DFT results

Task: estimate the HSE06 ΔSCF result for a Si atom (bonded to 3 O at 1.63 to 1.65 Å and 1 Si at 2.40 Å; 1.5 Å from the defect's centre; 1.3 Å into the amorphous SiO2 from the interface) at an O vacancy (charge 0; 2.7 Å into the amorphous SiO2 from the interface) in a stack of model structure 3 for the SiO2-on-Si(001) system (remark: atoms' shifts narrowly missed their lab check; one small model of the interface; the frozen core made Si's shifts 12% too large in test molecules).
Answer: ΔE_B(Si 2p) relative to the same atom in the defect-free system -0.63 eV